DFT results

Task: estimate the HSE06 on r2SCAN geometries result for an O atom (bonded to 4 In; 3.81 Å from the defect) at an O vacancy (charge 0; the missing O was bonded to 1 In, 1 Ga and 2 Zn; nearest metals Ga at 1.6 Å, Zn at 1.9 Å, Zn at 2.5 Å, In at 2.5 Å and Ga at 3.5 Å) in a-InGaZnO4 (cooling rate 3 K/ps) (remark: such values missed their lab check; a learned potential made the glass).
Answer: ¹⁷O quadrupolar coupling constant C_Q 2.10 MHz